Simulation summary

With vdW-DF2, we obtain for ZnHg₂BeTe₄ (R3m) a lowest zone-center optical phonon frequency (negative if imaginary) of 12.56 cm⁻¹. Calculations on Zr₇HfC₄As (R3m) with MACE-MPA-0 (machine-learned potential) yield a lowest zone-center optical phonon frequency (negative if imaginary) of 98.10 cm⁻¹. Calculations on AlCu₂AuMg₄ (C2/m) with PET-OMat-S (machine-learned potential) (remark: doubtful) yield a lowest zone-center optical phonon frequency (negative if imaginary) of 52.40 cm⁻¹. With HSE06 hybrid DFT, we obtain for NiMo₇ (Im-3m) a lowest zone-center optical phonon frequency (negative if imaginary) of 54.46 cm⁻¹.